Calculated properties

compound	symmetry	system	method	remark	substitutional energy [eV]
Mg3Nb6O11	P-3m1	Si substituting for O (next to 1 Mg and 3 Nb), 1 in 22	r2SCAN+D3(BJ)-ATM	doubtful: it includes the strain energy of another functional's geometry	8.27